Calculated properties

ScAlN₂ (P3m1), -2.25% axial strain along [112̄0] at fixed cross-section | hybrid DFT (HSE06) | computed Eg^dir 4.391 eV
La₂YAlO₆ (R3̄) | DD-r2SCANH | computed Eg^dir 6.994 eV
Al₃PSb₂ (I4̄m2), -4.5% equibiaxial strain in (001) | B3PW91 | computed Eg^dir 1.802 eV
Cs₃SeO₄H (P4̄3m) | hybrid DFT (HSE06) | computed Eg^dir 4.099 eV
K₂YO₆I (Fm3̄m), +3% (001) biaxial strain, out-of-plane dimension fixed | hybrid DFT (HSE06) | computed Eg^dir 3.958 eV | E(ε) − E(0) 22.33 meV atom⁻¹ | ⟨σ∥⟩ (tension positive) 7.811 GPa
Ga₂Al₂As₃Sb (C2), -1% equibiaxial strain in (001) | optB86b-vdW | computed Eg^dir 0.738 eV
SnB₂TiSe₆ (R3̄) | HISS | computed Eg^dir 1.328 eV | hole effective mass (harmonic mean over directions) 0.395 m0
K₂SF₄Cl₂ (I4/m) | hybrid DFT (HSE06) | computed Eg^dir 3.007 eV | hole effective mass (harmonic mean over directions) 1.454 m0